Calculated properties

Task: estimate the DFT-PBEsol result for ordered Mg0.75Cd0.125Hg0.125F2 (C2/m).
Answer: ΔH_mix relative to Mg3CdF8 (P2/m) and Mg3HgF8 (P2/m) 0.746 meV atom⁻¹